Computed values

Calculations on a C atom (bonded to 4 Si at 1.85 to 1.90 Å; 3.2 Å from the defect's centre; 1.4 Å into the 4H-SiC from the interface at the Si face (0001) of 4H-SiC) at Si on C's site (charge 0; 1.1 Å into the 4H-SiC from the interface at the Si face (0001) of 4H-SiC) in a stack of SiO<sub>2</sub> on the {0001} faces of 4H-SiC with HSE06 hybrid DFT (remark: one small model of the interface) yield a ground-state IAO charge of C of -1.10 e.